DFT results

formula & space group & system & theory & result \\
\hline
cubic O6Ra2TiZr & Fm-3m & - & r²SCAN & frequency of the highest optical mode at Γ in the computed cell 734.0 cm-1 \\
cubic AsCu6N & Fm-3m & - & BLYP & frequency of the highest optical mode at Γ in the computed cell 579.7 cm-1 \\
cubic MgSiSr & F-43m & - & r²SCAN & frequency of the highest optical mode at Γ in the computed cell 250.5 cm-1; energy relative to the composition-weighted average of Mg2Si and Sr2Si in their Fm-3m forms 11.45 meV/atom \\
tetragonal Au4Sc & I4/m & - & PET-MAD-S 1.6 (machine-learned potential) & frequency of the highest optical mode at Γ in the computed cell 211.5 cm-1 \\
orthorhombic Al3Fe2Mn & Cmmm & lattice fixed to that of MnFe2Ga3 & MACE-MPA-0 (machine-learned potential) & frequency of the highest optical mode at Γ in the computed cell 299.7 cm-1 \\
orthorhombic Hg2PbS2Te2Zn & Pmm2 & - & GGA-PBEsol & frequency of the highest optical mode at Γ in the computed cell 243.3 cm-1 \\
tetragonal CaF2SSr & I4mm & 1/1 SL & SevenNet-l3i5+D3(BJ) (machine-learned potential) & frequency of the highest optical mode at Γ in the computed cell 354.9 cm-1 \\
rhombohedral Al2Br6Ra & R3 & - & r²SCAN+D3(BJ) & frequency of the highest optical mode at Γ in the computed cell 457.0 cm-1 \\